Calculated properties

Q: What does DFT (r2SCAN) give for SrZnP [C2/m]?
A: The volume is 23.6 Å³/atom.

Q: What does DFT (PBEsol) give for Ge5 Si1 [I-4m2] (biaxially strained by -0.8% in the (001) plane)?
A: The volume is 22.0 Å³/atom.